Calculated properties

| Compound | Case | Theory | Result |
|---|---|---|---|
| second transition state for Si-N bond cleavage in the silicon nitride cluster model Si(NH₂)₂F-NHSiH₃ by HF in water | 1 further explicit water, etchant at 1 mol/L, associative path; at this point: 2 H transfers | ωB97M-V/SMD//B3LYP-D4 | Si-N Wiberg bond order (bond to the leaving group) 0.54; intrinsic atomic orbital charge on the central Si 1.88 e; intrinsic atomic orbital charge on the leaving N -1.00 e |
| fifth intermediate in the aqueous cleavage of the Si-N bond of Si(NH2)F2-NHSiH3 (a cluster model of silicon nitride) by water | 3 further explicit waters, in pure water, associative path; at this point: adduct | ωB97M-V/SMD//B3LYP-D4 | Si-N Wiberg bond order (bond to the leaving group) 0.44; intrinsic atomic orbital charge on the central Si 1.88 e; intrinsic atomic orbital charge on the leaving N -0.94 e |
| the first intermediate in the aqueous cleavage of the Si-N bond of Si(NH2)F2-NHSiH3 (a cluster model of silicon nitride) by acid hydrolysis with H3O⁺ | 3 further explicit waters, etchant at 1 mol/L, associative path; at this point: adduct | ωB97M-V/SMD//B3LYP-D4 | Si-N Wiberg bond order (bond to the leaving group) 0.81; intrinsic atomic orbital charge on the central Si 1.93 e; intrinsic atomic orbital charge on the leaving N -1.19 e; Si-O Wiberg bond order (new bond) 0.58 |
| aqueous Si(OSiH3)2(OH)-NHSiH3 | before any attack on the bond shown by the dash | ωB97M-V/SMD//B3LYP-D4 | Si-N Wiberg bond order (bond to the leaving group) 0.78; intrinsic atomic orbital charge on the central Si 1.91 e; intrinsic atomic orbital charge on the leaving N -1.21 e; HOMO energy -9.947 eV; LUMO energy (may be a diffuse state) 0.745 eV |
| second transition state in the aqueous cleavage of the Si-N bond of Si(NH2)3-N(SiH3)2 (a cluster model of silicon nitride) by HF with H3PO4 | 3 further explicit waters, etchant at 1 mol/L, its parts already together, associative path; at this point: H transfer | ωB97M-V/SMD//B3LYP-D4 | Si-N Wiberg bond order (bond to the leaving group) 0.74; intrinsic atomic orbital charge on the central Si 1.77 e; intrinsic atomic orbital charge on the leaving N -1.32 e |
| the first transition state in the aqueous cleavage of the Si-N bond of Si(NHSiH3)2F-NHSiH3 (a cluster model of silicon nitride) by water (helped by H2PO4⁻) | 3 further explicit waters, etchant at 1 mol/L, associative path; at this point: Si-O forms | ωB97M-V/SMD//B3LYP-D4 | Si-N Wiberg bond order (bond to the leaving group) 0.80; intrinsic atomic orbital charge on the central Si 1.84 e; intrinsic atomic orbital charge on the leaving N -1.19 e; Si-O Wiberg bond order (forming bond) 0.07 |
| fourth intermediate in the aqueous cleavage of the Si-N bond of Si(NH2)3-NHSiH3 (a cluster model of silicon nitride) by HF with H3O⁺ | 3 further explicit waters, etchant at 1 mol/L, its parts already together, associative path; at this point: adduct | ωB97M-V/SMD//B3LYP-D4 | Si-N Wiberg bond order (bond to the leaving group) 0.51; intrinsic atomic orbital charge on the central Si 1.78 e; intrinsic atomic orbital charge on the leaving N -0.96 e |
| TS3 for H₃PO₄-assisted Si–N hydrolysis of Si(OH)₃-NHSiH₃ (Si3N4 cluster model) in water | 3 further explicit waters, etchant at 1 mol/L, associative path; at this point: Si-N breaks | ωB97M-V/SMD//B3LYP-D4 | Si-N Wiberg bond order (bond to the leaving group) 0.14; intrinsic atomic orbital charge on the central Si 1.92 e; intrinsic atomic orbital charge on the leaving N -0.99 e |
| fourth transition state in the aqueous cleavage of the Si-N bond of Si(NH2)2(OH)-N(SiH3)2 (a cluster model of silicon nitride) by HF | 3 further explicit waters, etchant at 1 mol/L, associative path; at this point: H transfer | ωB97M-V/SMD//B3LYP-D4 | Si-N Wiberg bond order (bond to the leaving group) 0.47; intrinsic atomic orbital charge on the central Si 1.79 e; intrinsic atomic orbital charge on the leaving N -1.17 e |
| second intermediate in the aqueous cleavage of the Si-N bond of Si(OH)3-NHSiH3 (a cluster model of silicon nitride) by HO2⁻ (keeping its O-O bond) | 3 further explicit waters, etchant at 1 mol/L, associative path; at this point: adduct | ωB97M-V/SMD//B3LYP-D4 | Si-N Wiberg bond order (bond to the leaving group) 0.36; intrinsic atomic orbital charge on the central Si 1.84 e; intrinsic atomic orbital charge on the leaving N -0.94 e |
| the second transition state in the aqueous cleavage of the Si-N bond of Si(OH)3-NHSiH3 (a cluster model of silicon nitride) by F⁻ | 1 further explicit water, etchant at 1 mol/L, associative path; at this point: H transfer | ωB97M-V/SMD//B3LYP-D4 | Si-N Wiberg bond order (bond to the leaving group) 0.47; intrinsic atomic orbital charge on the central Si 1.88 e; intrinsic atomic orbital charge on the leaving N -1.04 e |
| second transition state in the aqueous cleavage of the Si-N bond of SiH-NH at a corner of the cage Si4(NH)6, whose other corners bear H (a cluster model of silicon nitride) by HF2⁻ | 3 further explicit waters, etchant at 1 mol/L, associative path; at this point: Si-N breaks | ωB97M-V/SMD//B3LYP-D4 | Si-N Wiberg bond order (bond to the leaving group) 0.20; intrinsic atomic orbital charge on the central Si 1.57 e; intrinsic atomic orbital charge on the leaving N -1.00 e |